We ran r²SCAN on InN (space group F-43m) (+0.8% biaxial strain in the (001) plane) and found that its softest optical mode frequency at q = 0 (negative if unstable) is 448.3 cm-1. When cubic Sc2IrCu (space group Fm-3m, #225) (+0.8% biaxial strain parallel to (110)) is calculated with r²SCAN, the computed bandgap energy is 0.00 eV.